Compound; Space group; Theory; Result
AgCaInSr; F-43m, #216; DFT (r2SCAN); formation energy per atom -0.37 eV per atom
A15 Mo3Ga; Pm-3n; DFT (r2SCAN); "Mo 4d electron count per atom (filled states) 5.2; occupied Mo 4d band center relative to the Fermi level -2.74 eV; Ga 4s electron count per atom (filled states) 1.0; occupied Ga 4s band center relative to the Fermi level -7.75 eV; Ga 4p electron count per atom (filled states) 2.3; occupied Ga 4p band center relative to the Fermi level -3.48 eV"
CaCu5-type Ir₅Nd; -; DFT (r2SCAN); "5d-projected local density of states at the Fermi level per eV per neodymium atom 0.36; 5d-projected local density of states at the Fermi level per eV per iridium atom 1.26"
RhScZnZr; F-43m, #216; DFT (r2SCAN); "imaginary part of the interband dielectric function at 0.5 eV 65; imaginary part of the interband dielectric function at 0.75 eV 52; imaginary part of the interband dielectric function at 1 eV 52; imaginary part of the interband dielectric function at 1.25 eV 25; imaginary part of the interband dielectric function at 1.5 eV 15; imaginary part of the interband dielectric function at 2 eV 8.4"
melilite-type Be₂GeO₇Pr₂; -; DFT (r2SCAN); "stiffness matrix element C11 274 GPa; stiffness matrix element C12 116 GPa; stiffness matrix element C13 96.5 GPa; stiffness matrix element C33 249 GPa; stiffness matrix element C44 78.1 GPa; stiffness matrix element C66 89.8 GPa"
Pb4SeBr6; Imm2; r2SCAN+rVV10; "mean Pb Bader volume 25.4 Å3; mean Se Bader volume 34.6 Å3; mean Br Bader volume 33.3 Å3"
beta-oxalic acid; -; r2SCAN+rVV10; electron effective mass 3.10 m0
AgGa₃Hf₂; Cm, #8; DFT (r2SCAN); "imaginary part of the interband dielectric function at 0.5 eV 50; imaginary part of the interband dielectric function at 0.75 eV 50; imaginary part of the interband dielectric function at 1 eV 33; imaginary part of the interband dielectric function at 1.25 eV 25; imaginary part of the interband dielectric function at 1.5 eV 21; imaginary part of the interband dielectric function at 2 eV 19"